First-principles data

Crystal	Space group	System	Theory	Result
tetragonal Ag2CdBr4 (silver cadmium bromide)	I-42m, tetragonal	-	AFQMC on cohesion (with the RPA's size correction)	cohesive energy by AFQMC 2.48 eV per atom; share of the cohesive energy that comes from correlation 37.9 %
Si2BP	I-42d	(112) surface	r²SCAN+rVV10	surface energy 1.8 J/m2